DFT results

crystal & symmetry & case & lab value & functional & remark & result \\
\hline
double perovskite Ca$_{2}$ScOsO$_{6}$ & - & substitutional yttrium on the scandium site (Y$_\text{Sc}$), 1 out of 4 & - & PBEsol & not the ground state; doubtful: differences from other cells or methods may come from unequal k-meshes, smearings or other settings & largest spin moment on one atom 1.259 μB \\
rhombohedral NaLa$_{2}$FeO$_{6}$ & R$\bar{3}$, #148 & - & - & LDA & - & largest spin moment on one atom 2.467 μB \\
rhombohedral NiGaSn$_{2}$O$_{6}$ & R3, #146 & - & - & HSE06 & - & largest spin moment on one atom 1.661 μB \\
rhombohedral Mg$_{16}$C$_{16}$GeN$_{31}$ & R3m, #160 & - & - & TM & - & largest spin moment on one atom 0.295 μB \\
(110) orthorhombic MnGaB surface & Cmmm, #65 & slab thickness = 5.5 Å & - & r²SCAN & - & largest spin moment on one atom 3.092 μB \\
trigonal ruthenium(III) iodide & P$\bar{3}$1m, #162 & - & - & HSE06+D3(BJ) & - & largest spin moment on one atom 0.832 μB \\
rhombohedral CoO$_{8}$Cl$_{2}$ & R$\bar{3}$, #148 & 2D form, layer count 1 & - & LDA & - & largest spin moment on one atom 2.543 μB \\
double perovskite Ca2FeOsO6 & P21/c & - & - & HSE06 & - & largest spin moment on one atom 4.183 μB \\
tetragonal rubidium tetracyanoborate & I4$_{1}$/a, #88 & substitutional germanium on the boron site (Ge$_\text{B}$), 1 out of 4 & - & BEEF-vdW & doubtful: the cell's symmetry or starting geometry may have kept it from a lower structure & largest spin moment on one atom 0.174 μB \\
NiYb & - & (010) film, about 10 Å thick, with Pt for the outermost Ni & - & HSE06 & 4f moments left out & largest spin moment on one atom 0.001 μB \\
FeCoNi3 & P3m1 & Ru substituting for Co (next to 6 Co, 3 Fe and 3 Ni), 12.5% Ru & - & r²SCAN & - & largest spin moment on one atom 2.780 μB \\
trigonal Ba$_{2}$NiF$_{6}$ & P$\bar{3}$m1, #164 & - & Ba2NiF6 (tetragonal, I4/mmm): ordered moment = 1.9 μB (for Ni, 4.2 K) & r²SCAN & - & largest spin moment on one atom 1.745 μB \\
TiMnTe4 & P-3m1 & - & - & HSE06 & - & largest spin moment on one atom 3.962 μB \\
(10$\bar{1}$0) trigonal TiMn$_{2}$O$_{6}$ surface & P$\bar{3}$1m, #162 & slab thickness = 8.3 Å & - & HSE06 & not the ground state & largest spin moment on one atom 2.641 μB \\
(11$\bar{2}$0) rhombohedral La$_{2}$NiTiO$_{6}$ surface & R$\bar{3}$, #148 & slab thickness = 8.3 Å & - & PBEsol & not the ground state & largest spin moment on one atom 1.511 μB \\
CrZn4 & - & (110) film, about 13 Å thick ({210} on the underlying cubic axes), with Ag for the outermost Zn & - & HSE06 & doubtful: the result may have an error that comes from the set-up or the analysis & largest spin moment on one atom 3.979 μB \\
Ru$_{2}$Co$_{2}$NiAl$_{5}$ & - & slab model of the (11$\bar{2}$0) surface, thickness ≈ 8 Å, indices referred to the ordered cell, Si substituted for the outermost Al & - & HISS & doubtful & largest spin moment on one atom 1.670 μB \\
monoclinic CaP$_{2}$N$_{4}$ & Cc, #9 & substitutional molybdenum on the phosphorus site (Mo$_\text{P}$) (site 2 of 2), 1 out of 8 & - & DD-RSH-CAM & doubtful: differences from other cells or methods may come from unequal k-meshes, smearings or other settings & largest spin moment on one atom 0.518 μB \\
MgAl2O4 spinel & Fd-3m & Mo substituting for Al, 1 in 16 & - & r2SCAN+rVV10 & doubtful: differences from other cells or methods may come from unequal k-meshes, smearings or other settings & largest spin moment on one atom 1.909 μB \\
orthorhombic AgNi$_{2}$GaF$_{8}$ & Cmmm, #65 & - & - & HSE06 & - & largest spin moment on one atom 1.810 μB \\
Co2AgCu & I4/mmm & (100) surface, 8.9 Å film & - & HISS & doubtful: the cells may be in different spin or electronic states, so their differences needn't come from the stated change & largest spin moment on one atom 2.418 μB \\
LiTl2TiCl6 & R-3 & (10-10) surface, 8.0 Å film & - & HSE06 & - & largest spin moment on one atom 0.872 μB \\
monoclinic MoTlOI$_{4}$ & C2, #5 & - & - & HSE06 & not the ground state & largest spin moment on one atom 0.499 μB \\
tetragonal Na$_{2}$MnSnSe$_{4}$ & I$\bar{4}$, #82 & - & - & r²SCAN & - & largest spin moment on one atom 4.362 μB \\
trigonal Ba$_{3}$SrTa$_{2}$O$_{9}$ & P$\bar{3}$m1, #164 & substitutional carbon on the oxygen site (C$_\text{O}$) (6-fold site), doped with 3.7% carbon & - & MGGAC & doubtful: differences from other cells or methods may come from unequal k-meshes, smearings or other settings & largest spin moment on one atom 0.760 μB \\
KMnF3 & - & (100) film, about 9 Å thick, with Cl for the outermost F & - & r²SCAN & - & largest spin moment on one atom 4.414 μB \\
MnBr2 & P63mc & sheet, 2 layers & - & r2SCAN+rVV10 & - & largest spin moment on one atom 4.512 μB \\
CsReCl6 & - & (11-20) film, about 14 Å thick (on the ordered crystal's own axes), with I for the outermost Cl & - & HSE06 & - & largest spin moment on one atom 1.435 μB \\
(100) tetragonal Ba$_{2}$TbNbO$_{6}$ surface & I4/m, #87 & slab thickness = 5.9 Å & - & HSE06 & - & largest spin moment on one atom 5.816 μB \\
VTe2 & P-3m1 & - & - & HSEsol & - & largest spin moment on one atom 1.847 μB \\
(110) tetragonal FeBiO$_{4}$ surface & I4$_{1}$md, #109 & slab thickness = 7.3 Å & - & PBEsol & - & largest spin moment on one atom 2.200 μB; density of states within about 0.2 eV of the Fermi level 0.341 states/eV per atom; spin polarisation near the Fermi level 60.85 % \\
MnHg15S16 & I-43m & - & - & Hartree-Fock & - & largest spin moment on one atom 4.706 μB \\